{"formula": "ReWO₆", "sg": "No. 123", "xc": "r2SCAN", "density of states N(E) averaged over approximately EF ± 0.2 eV [states/eV per atom]": 0.168}
{"formula": "B2 PdMg", "xc": "LAK", "density of states N(E) averaged over approximately EF ± 0.2 eV [states/eV per atom]": 0.427}
{"formula": "Ba3CaN2O", "sg": "P4/mmm", "xc": "r2SCAN", "density of states N(E) averaged over approximately EF ± 0.2 eV [states/eV per atom]": 0.611}
{"formula": "AlCoMnSi", "sg": "No. 216", "case": "-0.75% uniaxial strain parallel to [111]", "xc": "vdW-DF-C09", "remark": "doubtful", "density of states N(E) averaged over approximately EF ± 0.2 eV [states/eV per atom]": 0.745}
{"formula": "Heusler AlRu₂Ta", "xc": "PBE", "remark": "doubtful", "density of states N(E) averaged over approximately EF ± 0.2 eV [states/eV per atom]": 0.033}
{"formula": "L12 SnPt₃", "xc": "r2SCAN", "density of states N(E) averaged over approximately EF ± 0.2 eV [states/eV per atom]": 0.280, "average electron speed at the Fermi level [10⁵ m/s]": 3.257, "isotropic shear modulus μ (Hill approximation) [GPa]": 66.63, "Young's modulus (Voigt–Reuss–Hill average) [GPa]": 181.9, "C11 [GPa]": 299.6, "C12 [GPa]": 187.0}
{"formula": "AlB2-type VB₂", "xc": "r2SCAN", "density of states N(E) averaged over approximately EF ± 0.2 eV [states/eV per atom]": 0.383, "average electron speed at the Fermi level [10⁵ m/s]": 5.094, "isotropic shear modulus μ (Hill approximation) [GPa]": 256.5, "Young's modulus (Voigt–Reuss–Hill average) [GPa]": 596.8, "C11 [GPa]": 720.0, "C12 [GPa]": 122.2, "experiment": "Young's modulus 510 GPa"}
{"formula": "SnAlTe₂", "sg": "No. 123", "xc": "LDA", "density of states N(E) averaged over approximately EF ± 0.2 eV [states/eV per atom]": 0.428, "average electron speed at the Fermi level [10⁵ m/s]": 5.896}